Calculated properties

Ca4YO5 (space group I4/m) | r²SCAN | atomic volume: 13.7 Å³/atom
orthorhombic gadolinium tungstate (space group Pbcn) | r²SCAN (remark: the magnetic order is undecided) | net magnetic moment μ: 0.00 Bohr magnetons per atom